DFT results

- AlB₃P₄ (space group Pmm2, No. 25): PBE+D3(BJ) mean atomic volume 16.8 Å3/atom
- TaNbC (space group P-3m1), +1.5% biaxial strain in the (11-20) plane, other dimensions held: r2SCAN meta-GGA theoretical band gap Eg 0.00 eV
- SnTiSSe₃ (space group P3m1, No. 156), lattice parameters set to SnGeSSe₃ values: PBE+D3(BJ) theoretical band gap Eg 0.00 eV
- Na₂Co₂Ge₂O₇ (space group Ama2, No. 40): r2SCAN meta-GGA net spin moment 0.00 Bohr magnetons per atom
- MoSi₇C₈ (space group R3m, No. 160): DFT (PBE) D(E) averaged from about 0.4 eV below to about 0.4 eV above EF 0.144 states/eV per atom
- HfTa3O8 (space group R-3), at 4.5 GPa: DFT (PBEsol) relative volume variation -1.606 %
- TaNiGeSi (space group Pmn2₁, No. 31): LAK (remark: doubtful: it includes the strain energy of another functional's geometry) enthalpy of formation -0.01 eV atom⁻¹
- Ti₂Si₃C₃Sn₂ (space group R3m, No. 160): DFT-LDA net spin moment 0.00 Bohr magnetons per atom